crystal	symmetry	system	theory	lowest optical phonon at the zone centre (negative if imaginary) [cm⁻¹]
MgZn	P-6m2	+1.5% biaxial strain in the (0001) plane	DFT-LDA	143.8